Computed values

Mg₂P₂Sr (P3̄m1), ε_[0001] = +2.4%, uniaxial; PET-MAD-S 1.6+D3(BJ) (machine-learned potential); energy relative to the unstrained cell 3.831 meV/atom; uniaxial stress, positive in tension 2.204 GPa
Ag₂CsNaSe₂ (P3̄m1); PBEsol; elastic constant C44 15.23 GPa; Poisson's ratio (Hill average) 0.298; longitudinal speed of sound in a polycrystal 3.122 km/s; transverse speed of sound in a polycrystal 1.674 km/s; elastic Debye temperature 188.0 K
YAgCuSi2 (I-4m2); PBEsol; density of states within about 0.2 eV of the Fermi level 0.209 states/eV per atom; shear modulus (Hill average) 68.17 GPa; Young's modulus (Hill average) 171.9 GPa; elastic constant C11 192.1 GPa; elastic constant C12 68.24 GPa; elastic constant C13 87.40 GPa
Cu₂GaZr (Fm3̄m); PBEsol; density of states within about 0.2 eV of the Fermi level 0.294 states/eV per atom; mean Fermi velocity 7.504 10⁵ m/s